First-principles data

TiCuSn (space group P63mc) | DFT-r2SCAN | energy of formation -0.24 eV/atom
TlSnSeCl (space group Pmmn) | optB86b-vdW | energy of formation -0.78 eV/atom